DFT results

Task: estimate the LAK on r2SCAN geometries result for an O atom (bonded to 1 In, 1 Ga and 2 Zn; 3.44 Å from the defect) at an O vacancy (charge +2; the missing O was bonded to 2 In, 1 Ga and 1 Zn; nearest metals Zn at 2.5 Å, In at 2.5 Å, Ga at 2.7 Å, In at 2.8 Å and Zn at 3.1 Å) in amorphous InGaZnO4 (remark: such values missed their lab check; a learned potential made the glass; the sign means little, as η is near 1).
Answer: ¹⁷O quadrupolar coupling constant C_Q -2.89 MHz